First-principles data

rVV10 run on cubic BiSr4Te3 (space group Pm-3m, no. 221) finished: mean density of states in a window of roughly ±0.4 eV centred on E_F = 0.504 states/eV per atom
DFT (LDA) run on tetragonal ordered Hf0.5Ti0.5Al (space group P4/mmm, no. 123) finished: mean density of states in a window of roughly ±0.4 eV centred on E_F = 0.826 states/eV per atom
optB88-vdW run on Y4Bi2AsTe (space group P2/m) finished: mean density of states in a window of roughly ±0.4 eV centred on E_F = 0.326 states/eV per atom
DFT-HSE06 run on Rh3Sn (space group P63/mmc) finished: mean density of states in a window of roughly ±0.4 eV centred on E_F = 0.550 states/eV per atom